Calculated properties

Formula	Case	Method	Remark	Segregation energy from its most stable site in bulk NiAl (negative if bound) (mean per solute atom) [eV]
C at the asymmetric 52.2° grain boundary (3 -4 0)/(2 -11 10) (Σ75) in CsCl-type NiAl	lowest arrangement found, 1.63 solute atoms per nm²	r2SCAN	not checked against measurements; the solute changed the boundary's structure	-2.00